With DFT-HSE06, we obtain for an O vacancy near the interface of amorphous HfO2 on amorphous InGa3Zn2O8 (1.7 Å into the amorphous InGa3Zn2O8 from interface 2, at a site bonded to 2 Ga + 1 In + 1 Zn) (remark: one site in one model; shallow levels aren't counted; a nearby site is lower; a lower state of another sort isn't counted; a lower structure may be missing) an only stable charge state within the gap of amorphous InGa3Zn2O8 of 2 e.